First-principles data

We ran MACE-MPA-0 (machine-learned potential) on Sc5CO5(100) in C2/m (14.2 Å film) and found that its specific surface energy is 2.10 J m⁻².
We ran HSE on the (10-11) surface of CaMg3 in P63/mmc (7.9 Å film) and found that its E_vac − E_F is 3.44 eV.
When Y5Zn in P4/mmm is calculated with r²SCAN (remark: doubtful: it includes the strain energy of another functional's geometry), the E_f is -0.08 eV atom⁻¹.
When B_N (site 2 of 2) in silver tricyanomethanide in Ima2 (16.7% B) is calculated with GW (G₀W₀@r2SCAN) (remark: doubtful), the calculated maximum gap around the Fermi energy is 2.853 eV.
When Cs2ScCoBr6(10-10) in P-3m1 (6.6 Å film) is calculated with MACE-MPA-0+D3(BJ) (machine-learned potential), the specific surface energy is 0.19 J m⁻².
When Bi_Ni in L12 PtNi3 in Pm-3m (1 in 24) is calculated with GGA-PBEsol, the energy of substitution is 1.19 eV.
We ran GGA-PBEsol on V_O^{×} (site 1 of 6) in In2CrMnO6 in P1 (30-atom cell, from the pure elements) and found that its defect formation enthalpy ΔH_f is 4.03 eV.
We ran r2SCAN+rVV10 on IrCo3Ni in Cm and found that its electronic DOS in a window of about ±0.4 eV centered on the Fermi energy is 0.944 states/eV per atom, its spin polarization around the Fermi energy is -57.25 % and its maximum atom-resolved spin moment is 2.033 μB.
When Nb2AlC MAX phase in P6_3/mmc is calculated with HISS, the electronic DOS in a window of about ±0.4 eV centered on the Fermi energy is 0.272 states/eV per atom.
When the (100) surface of Cd2Zn3SSe4 in C2 (18.2 Å film) is calculated with r2SCAN+D4, the IP is 5.69 eV.
We ran HSE03 on the (11-20) surface of Si5C3 in P3m1 (6.3 Å film) (remark: doubtful: the gap is so narrow that the bands may be crossed or inverted) and found that its calculated min. direct gap is 0.185 eV.
When Ba2NiCu(11-20) in R3m (6.4 Å film) is calculated with r²SCAN, the specific surface energy is 0.52 J m⁻².
We ran MACE-MPA-0 (machine-learned potential) on Ta_Hf in HfTiNi2Ge4 in P4mm (1 in 4) and found that its energy of substitution is 1.03 eV.
We ran PET-OMAD-S+D3(BJ) (machine-learned potential) on Ga5P4Sb(100) in I-4 (13.2 Å film) and found that its specific surface energy is 1.30 J m⁻².
When Au_Pd (12-fold site) in HfPd5Al in P4/mmm (1 in 20) is calculated with GGA-PBEsol, the energy of substitution is 0.27 eV.
When Zr substituting for Nb in CaNb2Ru3 in P4/mmm (1 in 8) is calculated with PET-OMat-S (machine-learned potential), the energy of substitution is -0.71 eV.
As measured, Li2O (Fm-3m) has a band gap of 8.0 eV (single crystal). When lithia in P4_2/mnm is calculated with sX-LDA, the calculated electronic band gap is 4.88 eV.
When oP10-chromium tetraboride(001) (5.7 Å film) is calculated with HSE (remark: doubtful: it includes the strain energy of another functional's geometry), the specific surface energy is 3.48 J m⁻².
We ran DFT-LDA on a neutral O vacancy in ZnInNO in Pca21 (32-atom cell, from the pure elements) (remark: doubtful: it includes the strain energy of another functional's geometry) and found that its defect formation enthalpy ΔH_f is 4.70 eV.
When InCu3O2 in Cmce is calculated with SevenNet-l3i5 (machine-learned potential), the compression modulus is 51 GPa.
We ran r2SCAN+rVV10 on SrCaNiZn(11-20) in R3m (4.2 Å film) and found that its specific surface energy is 0.75 J m⁻².
We ran PET-OMAD-S (machine-learned potential) on V_Se^{×} (next to 1 Cd and 3 Mg) in MgCd2Zn2Se5 in R3m (40-atom cell, from the pure elements) and found that its defect formation enthalpy ΔH_f is 3.18 eV.
When Cl_O (site 2 of 2) in LaSi2TaO8 in I-4 (1 in 32) is calculated with GGA-PBEsol, the M_tot per cell is 1 μB and the maximum atom-resolved spin moment is 0.305 μB.
When NbW2(100) in Cmmm (8.0 Å film) is calculated with r²SCAN, the mean nearest-neighbour distance is 2.618 Å, the distance between the top and bottom atomic planes of the slab is 6.409 Å and the shortest interatomic distance is 2.472 Å.
When V_Sb^{×} in YCd2SbO6 in R3 (40-atom cell) is calculated with DD-r2SCANH (remark: doubtful), the calculated maximum gap around the Fermi energy is 2.024 eV.
When V_Zn^{×} (next to 7 Ga and 3 Zn) in LaZn5Ga7 in C2 (26-atom cell) is calculated with HSE, the electronic DOS in a window of about ±0.4 eV centered on the Fermi energy is 0.291 states/eV per atom.
We ran r²SCAN on Nb2V3Mo2(0001) in R-3m (6.2 Å film) and found that its mean nearest-neighbour distance is 2.629 Å, its distance between the top and bottom atomic planes of the slab is 5.193 Å and its shortest interatomic distance is 2.596 Å.
We ran r2SCAN+SOC on ScAgSe2 in P212121 and found that its calculated electronic band gap is 1.08 eV.
We ran DD-r2SCANH on Te substituting for S (next to 2 Hf) in Sr2HfS4 in Pbam (1 in 16) and found that its calculated maximum gap around the Fermi energy is 2.778 eV and its calculated energy gap between occupied and unoccupied states is 2.778 eV.
When ZrPd5Zn4(110) in P4/mmm (8.5 Å film) is calculated with r²SCAN, the specific surface energy is 1.45 J m⁻².
We ran GGA-PBEsol on Cr_Hf^{×} in HfTiCr4 in F-43m (24-atom cell) and found that its electronic DOS in a window of about ±0.4 eV centered on the Fermi energy is 0.775 states/eV per atom.
We ran r²SCAN on Na2Pb2S3 in C2/m and found that its E_f is -0.92 eV atom⁻¹.